Calculated properties

crystal	space group	theory	near-Fermi-level density of states (DOS, window half-width ≈ 0.2 eV) [states/eV per atom]	average Fermi velocity [10⁵ m/s]	spin polarization near EF [%]	largest local magnetic moment (spin contribution) [μB]	lab value
MnNi3	No. 187	PBEsol	1.615	2.210	-23.44	0.497	MnNi3 (Pm-3m): ordered moment 3.18 μB (powder, for Mn, ordered, W = 0.905, neutron diffraction)